crystal, space group, system, functional, remark, result
h-BN, P6_3/mmc, "B-on-N antisite defect paired with a C substitutional on N, at the measured lattice, charge -1, atom: C with 3 B at 1.49 to 1.51 Å, part of the defect", DFT-r2SCAN, -, QTAIM atomic charge of C in the ground state -2.28 e
4H-SiC, P6_3mc, "Ga substitutional on Si paired with a P substitutional on C, 4H host, defect charge 0, C site (C–Si 4 × 1.89 Å) and Si site (Si–C 4 × 1.89–1.90 Å)", DFT-r2SCAN, -, mean QTAIM charge q(C) of 2 atoms 2.4 Å from the centre of the defect -2.54 e; Bader charge of one C atom 2.5 Å from the defect center -2.53 e; mean QTAIM charge q(Si) of 3 atoms 2.7 Å from the centre of the defect 2.72 e; mean QTAIM charge q(Si) of 2 atoms 3.2 Å from the centre of the defect 2.77 e; mean QTAIM charge q(Si) of 2 atoms 3.6 Å from the centre of the defect 2.79 e; mean QTAIM charge q(Si) of 2 atoms 3.8 Å from the centre of the defect 2.78 e
fluorinated monoclinic HfO2(-111) surface (18.3 F/nm²), -, "C atom (bonded to 3 H and C; C-C 1.50 Å) of intact adsorbed Si(OEt)4, adsorbate coverage of 0.76 per nm²", r²SCAN on r²SCAN+rVV10 geometries, "the surface is metastable, as it has a lower form; a bond of the surface opens", "Q_Bader of C (ground state) 0.07 e; Bader charge on C in the core-hole state, including the charge of the hole -1.10 e; change in adsorbate Bader electron population from the ground state to the core-hole state (overestimates electron transfer) 0.05"
2×1-reconstructed Si(100) slab with both atoms of every dimer singly Cl-terminated, -, "C atom (in C13H17HfO; bonded to 3 H and O) of reacted Hf(MeCp)2Me(OMe) (split into C13H17ClHfO (with Cl from the slab, with no bond to the surface) and CH3 (on Si)), adsorbate coverage of 0.42 per nm²", r²SCAN on r²SCAN+rVV10 geometries, other products may be lower, "Q_Bader of C (ground state) 0.62 e; Bader charge on C in the core-hole state, including the charge of the hole -0.53 e; change in adsorbate Bader electron population from the ground state to the core-hole state (overestimates electron transfer) 0.08"
α-cristobalite SiO2(101) with 4.9 Q³ silanols/nm², -, "C atom (in a molecule with no bond to the surface; bonded to 3 H and C; one of 3 alike) of intact adsorbed Sb(OEt)3, adsorbate coverage of 0.61 per nm²", r²SCAN on r²SCAN+rVV10 geometries, "less sure, as electrons probably drifted into a level that the hole pulls down", "Bader charge on C in the core-hole state, including the charge of the hole -1.08 e; change in adsorbate Bader electron population from the ground state to the core-hole state (overestimates electron transfer) 0.05"
bare Cu(111) slab, -, "C atom (bonded to 3 H and C) of intact adsorbed HNEtMe, adsorbate coverage of 1.14 per nm²", r²SCAN on r²SCAN+rVV10 geometries, -, Q_Bader of C (ground state) -0.01 e
bare Ta(110) slab, -, "C atom (bonded to 3 H and Si; one of 5 alike) of intact adsorbed SiMe3(NHSiMe3), adsorbate coverage of 0.81 per nm²", r²SCAN on r²SCAN+rVV10 geometries, "the hole is probably overscreened in this small cell; a charge-transfer final state, so the main line may lie higher", "Bader charge on C in the core-hole state, including the charge of the hole -1.40 e; change in adsorbate Bader electron population from the ground state to the core-hole state (overestimates electron transfer) 0.48"
clean (10-10) surface of GaN, -, "C atom (bonded to 3 H and Si; one of 3 alike) of intact adsorbed SiMe3Cl, adsorbate coverage of 1.01 per nm²", r²SCAN on r²SCAN+rVV10 geometries, "at best metastable, as a reacted form is lower", "Q_Bader of C (ground state) -0.83 e; Bader charge on C in the core-hole state, including the charge of the hole -1.44 e; change in adsorbate Bader electron population from the ground state to the core-hole state (overestimates electron transfer) 0.10; CLS_max − CLS_min for C 1s over like atoms (initial state) 0.31 eV"
"hydroxylated α-Al2O3(0001), with 15.3 bridging OH per nm²", -, "C atom (in a molecule with no bond to the surface; bonded to 4 C; C-C 1.53 to 1.54 Å) of intact adsorbed 2,2,6,6-tetramethyl-3,5-heptanedione (enol), coverage 0.73 per nm²", r²SCAN on r²SCAN+rVV10 geometries, -, "Q_Bader of C (ground state) 0.07 e; Bader charge on C in the core-hole state, including the charge of the hole -1.00 e; change in adsorbate Bader electron population from the ground state to the core-hole state (overestimates electron transfer) 0.06"
clean (10-10) surface of AlN, -, "C atom (in C5H2F5O2; bonded to O and 2 C, and to N of the surface) of reacted hexafluoroacetylacetone (enol) (split into C5H2F5O2 (on Al and N) and F (on Al)), adsorbate coverage of 1.08 per nm²", r²SCAN on r²SCAN+rVV10 geometries, other products may be lower, "Q_Bader of C (ground state) 0.93 e; Bader charge on C in the core-hole state, including the charge of the hole -0.11 e; change in adsorbate Bader electron population from the ground state to the core-hole state (overestimates electron transfer) 0.72"
clean (100) surface of TiN, -, "C atom (bonded to 3 H and C) of intact adsorbed HNEtMe, adsorbate coverage of 0.86 per nm²", r²SCAN on r²SCAN+rVV10 geometries, -, Q_Bader of C (ground state) -0.02 e
bare Mo(110), -, "C atom (in C4H12N2Ti; bonded to 3 H and N; C-N 1.44 Å) of the adsorbed product of the step Ti(NMe2)3* → Ti(NMe2)2* + NMe2* (earlier: Ti(NMe2)4 dissociates at its bond to NMe2), coverage 0.89 per nm²", r²SCAN on r²SCAN+rVV10 geometries, the product may have lower forms; the hole is probably overscreened in this small cell, "Bader charge on C in the core-hole state, including the charge of the hole -0.75 e; change in adsorbate Bader electron population from the ground state to the core-hole state (overestimates electron transfer) 0.69"
bare Co(0001) slab, -, "C atom (bonded to O and W, and to 2 Co of the surface; one of 3 alike) of intact adsorbed W(CO)6, adsorbate coverage of 1.19 per nm²", r²SCAN on r²SCAN+rVV10 geometries, "at best metastable, as a reacted form is lower", "Q_Bader of C (ground state) 0.54 e; Bader charge on C in the core-hole state, including the charge of the hole -0.16 e; change in adsorbate Bader electron population from the ground state to the core-hole state (overestimates electron transfer) 1.08"
pristine monoclinic ZrO2(001), -, "C atom (in C5H7O2; bonded to H and 2 C) of reacted acetylacetone (enol) (split into C5H7O2 (on Zr) and H (on O)), adsorbate coverage of 0.93 per nm²", r²SCAN on r²SCAN+rVV10 geometries, "the surface is metastable, as it has a lower form; other products may be lower", "Q_Bader of C (ground state) 0.00 e; Bader charge on C in the core-hole state, including the charge of the hole -1.26 e; change in adsorbate Bader electron population from the ground state to the core-hole state (overestimates electron transfer) 0.16"
β-Si3N4(0001) termination carrying 6.0 NH2 + 6.0 NH per nm², -, "C atom (in a molecule with no bond to the surface; bonded to 2 C and Si) of intact adsorbed SiPh(OMe)3, adsorbate coverage of 0.67 per nm²", r²SCAN on r²SCAN+rVV10 geometries, -, Q_Bader of C (ground state) -0.75 e
Ru(0001) with a quarter monolayer of atomic oxygen adsorbed at hcp hollows in a (2×2) arrangement, -, "C atom (in a molecule with no bond to the surface; bonded to 3 H and Si; 3.2 Å above the adsorbate-free surface's top heavy atom; one of 2 alike) of intact adsorbed SiMe3(OMe), adsorbate coverage of 0.99 per nm²", r²SCAN on r²SCAN+rVV10 geometries, -, Q_Bader of C (ground state) -0.81 e; CLS_max − CLS_min for C 1s over like atoms (initial state) 0.08 eV